Simulation summary

| compound | space group | case | theory | remark | result |
|---|---|---|---|---|---|
| As2SiZn | No. 160 | +2% isotropic strain within the (11-20) plane | PBEsol | without LO-TO splitting | highest zone-center phonon 411 cm-1 |
| AsBiCs2Sr2 | No. 99 | - | PBEsol | - | volume 44.1 Å³/atom |